Calculated properties

formula; symmetry; system; method; volume [Å³ per atom]
CaEuZn3Ge6; Cmcm; -; PBE+U; 20.5
Ba2YCu3O8; P4/mmm; at p = 4 GPa; PBEsol; 11.8
RbMgLaMoO6; F-43m; -; PET-OMat-S+D3(BJ) (machine-learned potential); 12.6
RbBiO3; Pm-3m; -; PBEsol; 15.5
VNbC2; Fd-3m; -; PET-OMat-S (machine-learned potential); 10.2
PtNi7Ge7Si; Cm; -1.6% (001) biaxial strain; PBEsol; 13.2
Mg4H2O5; P-3m1; +1.5% axial strain in the [1-100] direction; PET-OMAD-S+D3(BJ) (machine-learned potential); 8.4
AlBSb2; C2/m; -; rev-vdW-DF2; 22.6